Au3LiNaKP2 (R3m, no. 160) by OFR2 (remark: doubtful: the cell and its end members may not have kept one structure) => formation energy referenced to the R-3m phases of KNa2Au3P2 and KLi2Au3P2 4.425 meV per atom
Al3PtTaTi (Amm2, no. 38) by DFT (PBEsol) => Debye temperature (elastic) 382.2 K